{"formula": "Ag2CdGeS2Te2", "sg": "Fmm2", "xc": "MS0", "remark": "doubtful: it includes the strain energy of another functional's geometry", "heat of formation [eV atom⁻¹]": -0.2}
{"formula": "Cu2In2SeSTe2", "sg": "C2", "xc": "r2SCAN", "heat of formation [eV atom⁻¹]": -0.5}
{"formula": "In3Ga", "sg": "Pm-3m", "xc": "LDA", "heat of formation [eV atom⁻¹]": 0.1}
{"formula": "AuAl", "sg": "Pm-3m", "xc": "LDA", "heat of formation [eV atom⁻¹]": -0.3, "expt.": "AuAl (phase not stated): formation enthalpy -77.4 kJ/mol, or -0.401 eV/atom (assumed ordered)"}